Calculated properties

Compound  Space group  System  Functional  Remark  Net spin moment of the cell [μB]  Largest spin moment on one atom [μB]
rhombohedral Ag3NO3Se  R3c  Sb at the Se position, 1/4 substitution  RS-DDH  doubtful  0.250  0.081
GaAl3P3As  Pm  neutral Al-on-P antisite (next to 3 Al and 1 Ga), 32-atom cell  DFT-PBEsol  doubtful: the moment doesn't fit the electron count, so bands are partly filled on this k-mesh  1.472  0.122
scheelite-type yttrium orthovanadate  -  Ge at the vanadium position, 25% Ge doping  DFT-PBEsol  -  1  0.117
monoclinic ZrNb4CrC6 (zirconium niobium chromium carbide)  P2/m  neutral C-site vacancy (site 1 of 4), cell size N_atoms = 24  DFT-HSE06  not the ground state; doubtful: the result may owe much to the strain of another method's geometry  4.458  2.478
GaAlBP3  P3m1  neutral P vacancy (site 1 of 6), 48-atom cell  r2SCAN+D3(BJ)-ATM  -  0.999  0.374
monoclinic KGeF3  P2_1/m  neutral F-site vacancy (4-fold site), cell size N_atoms = 30  DFT-PBEsol  -  1  0.111
tetragonal ZnMn6GeN2  P4/mmm  neutral N antisite on the Zn site, cell size N_atoms = 40  DFT-HSE06  -  93.43  3.852
Mg2Al2Se5  P-3m1  Sn substituting for Al, 1 in 8  r2SCAN+D3(BJ)  doubtful: the moment doesn't fit the electron count, so bands are partly filled on this k-mesh  0.556  0.121